Computed values

compound & symmetry & case & functional & remark & result \\
\hline
gas-phase dissociative ionization e⁻ + GaCpMe2 → GaMe2 + Cp⁺ + 2 e⁻ & - & - & PBE0-D3(BJ)//ωB97X-D3(BJ) & not checked against measurements & thermochemical threshold at 0 K 11.14 eV \\
the reaction TiI* → Ti* + I* on Si/Ti-terminated C54-TiSi2(131) (axes a < b < c) & - & - & harmonic transition-state theory on optB88-vdW//rev-vdW-DF2 & the same calculation in rev-vdW-DF2 missed its lab check on barriers & log10 of the forward rate coefficient in s⁻¹ at 200 °C 4.9; log10 of the forward rate coefficient in s⁻¹ at 300 °C 6.2; log10 of the forward rate coefficient in s⁻¹ at 400 °C 7.1; log10 of the reverse rate constant in s⁻¹ at 300 °C, per site at unit coverages 12.2 \\
attack of F⁻(aq) that cleaves the Hf–O linkage in HfF$_{3}$–OSi(OH)$_{3}$ (a molecular model of hafnium silicate) & - & 3 additional explicit waters, etchant concentration 1 mol/L, via initial coordination of the entering group to the metal & ωB97M-V/C-PCM//B3LYP-D4 & this method missed its lab check; no saddle was found, so a constrained structure stands in for it; includes the metal's uptake of water; the metal may hold too few waters; forms with a further bridge, which can be much lower, were left out & relative Gibbs energy of TS3 (Hf-O scission, 25 °C, separated reactants = 0) -95.4 kJ mol⁻¹ \\
adsorbate-free (111) surface of CoSi$_{2}$ with Si/Co/Si as its top three atomic layers & - & C atom (in CO; bonded to O, and to Co of the surface) of reacted COS (split into CO (on Co) and S (on Co and Si)), adsorbed at a surface density of 0.91 × 10¹⁴ per cm² & r²SCAN on r²SCAN+rVV10 geometries & other products may be lower & Q$_{Bader}$ of C (ground state) 0.85 e; atoms-in-molecules (AIM) charge on C with the core vacancy present and its charge counted 0.16 e; gain in QTAIM electron population of the adsorbate due to the core hole (exaggerates the charge transfer) 1.09 \\
monolayer Cl-terminated Si(111) (one Cl per top Si atom) after uptake of a further 1.7 Cl atoms per nm² & - & removal of one surface atom as SiCl(g), cell area 1.15 nm² & rev-vdW-DF2//r²SCAN+rVV10 & not checked against measurements; a rebuilt layer, which a real surface needn't reach; an upper bound & ΔE$_{removal}$ at the most favorable site found, with any ligands drawn from the surface 4.84 eV \\
fluorine-passivated Si$_{0.5}$Ge$_{0.5}$(100)-2×1 surface with a single F bonded to every dimer atom & - & etch step (*Si)2SiF2 → the surface without it + SiF2(g) (SiF2 leaving; once the site has reacted with 1 F2), 1.22 nm² surface cell, reaction at Si breaking its 2.34 Å bond, initial-state bond distances 1.59 Å (F), 1.59 Å (F), 2.34 Å (Si) and 2.34 Å (Si) & r²SCAN+rVV10 & this method missed its lab check on desorption; one random arrangement of the alloy & reaction energy to separated products 3.37 eV \\
α-cristobalite SiO2(101) with 4.9 single silanols per nm² & - & reaction O-SiMe2(NMe2)* + OH → O-SiMe(NMe2)(CH2)* + H2O (hydrogen abstraction by a radical; following O-H* + SiMe2(NMe2)2 → O-SiMe2(NMe2)* + HNMe2; the grafted Si is bonded to one O of the surface), 1.63 nm² cell & r²SCAN+rVV10 & not checked against measurements & energy change on going from the separated reactants to the separated products -0.75 eV; reaction energy from separated reactants to adsorbed products, before desorption -0.92 eV; desorption energy of the gas-phase product 0.17 eV \\
4H-SiC & P63mc & Mn on Si's site, 4H polytype, charge -2, spin 5/2, on the hexagonal site of Si, about C3v symmetry, nucleus: Si with 4 C at 1.82 to 1.90 Å, 3.08 Å from the atom with the most spin, mean of 9 alike & r²SCAN on HSE06 geometries & - & ∫(ρ↑ − ρ↓) dV over the atom's Voronoi cell 0.027 electrons \\
bare (111) face of Pt & - & one impact of a neutral 4 eV Xe atom, incident angle 45° (0° = normal), undeflected path 0.88 Å from one Pt and 1.29 Å from a second, both in the top layer, sample at 0 K, depths referenced to the topmost host atom, negative outward & r²SCAN molecular dynamics & one trajectory, not a mean & projectile depth position (t = 1.3 fs) -4.24 Å; projectile depth position (t = 27.2 fs) -3.79 Å; projectile depth position (t = 53.6 fs) -3.33 Å; projectile depth position (t = 80.2 fs) -2.86 Å; projectile depth position (t = 107.6 fs) -2.42 Å; projectile depth position (t = 137.2 fs) -2.06 Å \\
N occupying the oxygen site in a-InGaZnO$_{4}$ cooled from the melt at 270 K/ps & - & charge -1, as a nitride ion, with N bonded to Ga at 1.82 Å, Zn at 1.93 Å, In at 2.08 Å, In at 2.14 Å & r2SCAN & a learned potential made the glass & ω$_{max}$ of the defect (harmonic, host fixed) 757 cm⁻¹; net Bader charge of that nitrogen atom -1.54 e \\
aqueous conversion of [Fe(C2H3O2)2(H2O)4]⁺ (octahedral, sextet, ligand bound by 2 carboxyl O) to [Fe(C2H3O2)2(H2O)3]⁺ (octahedral, sextet, ligand bound by 3 carboxyl O) & - & balanced by liquid water; ligand, in any protonation state: acetate & r²SCAN-D4/SMD//B3LYP-D4 with no outer waters & not checked against measurements & standard free energy change ΔG° at 25 °C 4.1 kJ mol⁻¹ \\
(001)-oriented polar orthorhombic Hf$_{0.5}$Zr$_{0.5}$O$_{2}$ (space group Pca2_1) between short-circuited (110)-oriented tungsten electrodes & - & 8 cation layers thick, ordered alloy under +2% biaxial strain, bcc W strained to match the film, abrupt interfaces, single domain, polarization relative to cubic fluorite & r²SCAN+rVV10 & not checked against measurements & fraction of the bulk out-of-plane polarization retained at the center of the film 114 % \\
W(110) (clean surface) & - & reacted Zr(NMe2)4 (split into C8H23N4Zr (on W) and H (on W)), adsorbed at a surface density of 0.88 × 10¹⁴ per cm² & r²SCAN on r²SCAN+rVV10 geometries & other products may be lower & surface work function in the presence of the adsorbate 3.17 eV \\
TiN(100) (clean surface) & - & reaction [C4H9S]* + Zr(NMe2)4 → NMe2* + [C4H9S]Zr(NMe2)3 (Zr(NMe2)4 = tetrakis(dimethylamido)zirconium) at a full inhibitor layer of butanethiol (bound by BuSH → C4H9S* + ½ H2; 5.6 per nm²), supercell area of 1.78 nm² & rev-vdW-DF2//r²SCAN+rVV10 & not checked against measurements; from a constrained structure, not a true saddle; the reference layer relaxed to a lower form & transition-state energy referenced to the reactants at infinite separation 6.25 eV; barrier height measured from the adsorbed state 6.73 eV \\
gas-phase dissociation Co(acac)⁻ → Co + acac⁻ & - & acac: acetylacetonato & ωB97M-V//ωB97X-D3(BJ) & not checked against measurements & 0 K dissociation energy 1.53 eV \\
the reaction SiCH3* + H* → CH4* + Si* on Co/Si-terminated CoSi(100) & - & - & optB88-vdW//rev-vdW-DF2 & not checked against measurements & reaction energy at infinite separation of the adsorbed species -0.02 eV \\
Al$_{2}$O$_{3}$ on (0001)-oriented Al$_{0.25}$Ga$_{0.75}$N & - & O vacancy (charge 0; 3.9 Å into the amorphous Al2O3 from the interface at the N face (000-1) of Al0.25Ga0.75N; nearest its centre are Al at 1.8 Å, Al at 2.0 Å and Al at 2.1 Å) in a stack & PBEsol on HSE06 geometries & atoms' shifts narrowly missed their lab check; one small model of the interface; the glass has partly ordered & defect-induced initial-state O 1s binding-energy shift for one atom 2.6 Å from the defect center (lower-valued of 2 site types at that distance) 0.03 eV; initial-state O 1s BE shift due to the defect for the atom with the higher of 2 distinct values 2.6 Å from its center 0.09 eV; initial-state shift in the 1s binding energy of one oxygen atom caused by the defect centered 2.8 Å away 0.14 eV; initial-state shift in the 1s binding energy of one oxygen atom caused by the defect centered 2.9 Å away -0.09 eV; defect-induced O 1s BE shift without final-state effects (mean of 2 atoms 3.1 Å from the defect center) 0.04 eV; initial-state shift in the 2p binding energy of one aluminum atom caused by the defect centered 3.2 Å away -0.03 eV \\
the gas-phase reaction [GaMe2Br]2 → 2 GaMe2Br & - & - & a collision-limit estimate on ωB97M-V//PBE0-D3(BJ) & not checked against measurements & log10(k∞,max/s⁻¹) at 200 °C 8.1; log10(k∞,max/s⁻¹) at 300 °C 9.9; log10(k∞,max/s⁻¹) at 400 °C 11.2 \\
amorphous HfO$_{2}$ with 6.7 OH/nm² & - & reaction [C5HF6O2]* + HfCp(NMe2)3 → NMe2* + [C5HF6O2]Hf(C5H5)(NMe2)2* (HfCp(NMe2)3 = (cyclopentadienyl)tris(dimethylamido)hafnium) at a full inhibitor layer of hexafluoroacetylacetone (enol) (bound by Hhfac + OH* → C5HO2F6* + H2O; 2.5 per nm²), less one molecule per cell,, 1.19 nm² surface unit cell, gas-phase pressure of 10 Pa & transition-state theory on optB88-vdW//r²SCAN+rVV10 & not checked against measurements; from a constrained structure, not a true saddle; one patch of a glass that a learned potential made; the product can fall back, so it assumes a further step that takes 1 s; the reference layer relaxed to a lower form; with estimated vibrations & log10 of the site-normalised net rate (s⁻¹) at 150 °C, parallel reactions not considered -17.1; log10 of the site-normalised net rate (s⁻¹) at 250 °C, parallel reactions not considered -16.5; log10 of the site-normalised net rate (s⁻¹) at 350 °C, parallel reactions not considered -17.1 \\
fluorinated bixbyite In$_{2}$O$_{3}$(111), F areal density 3.4 × 10¹⁴ cm⁻² & - & reaction In* + 3 F* + 2 Ga(NMe2)3(g) → In vacancy + InF(NMe2)2(g) + 2 GaF(NMe2)2(g) at a top In atom (originally bonded to 3 O and 3 F), cell area 1.78 nm² & ωB97M-V//r²SCAN+rVV10 & r2SCAN+rVV10 missed its lab check on which materials etch & net reaction energy per atom removed 6.23 eV \\
beta-Si3N4 & P63/m & Mg on Si's site, in its lowest form at each charge & r2SCAN & the supercell may bias an open shell's anisotropy; not checked against measurements & rate of change of formation energy with (001) in-plane biaxial tensile strain at charge 0 -263 meV/%; strain sensitivity of the defect formation energy under [100] uniaxial tensile stress, signed minimum over orientations (q = 0) -128 meV/%; maximum ∂E$_{form}$/∂ε over orientations, uniaxial tension along [100] with lateral relaxation, charge state 0 -33 meV/% \\
the gas-phase dissociative electron attachment e⁻ + InMe2(nBu) → InMe2⁻ + nBu & - & - & PBE0-D3(BJ)//ωB97X-D3(BJ) & not checked against measurements & thermochemical threshold at 0 K 1.26 eV \\
alpha-Al$_{2}$O$_{3}$ & R-3c & substitutional chromium impurity at the aluminum site, RTA at 300 K, 1×10^20 uncharged defects per cm³, each with 3 unpaired electrons & HSE06 (partly with r²SCAN force constants) + T-matrix and Boltzmann transport & the same calculation in r2SCAN missed its lab check; leaves out scattering by the defect's spin or reorientation & frequency below which phonons carry 50% of the heat 4.7 THz; mean free path below which phonons carry 50% of the heat 50 nm \\
GaP & - & phosphorus monovacancy, charge +1, atom: Ga with 3 P at 2.38 to 2.44 Å, 2.1 Å from the defect & PBEsol ΔSCF on r²SCAN geometries & such values missed their lab check, which had only other elements & E$_{B}$(Ga 2p) − E$_{B}$(Ga 2p, perfect crystal) 0.06 eV \\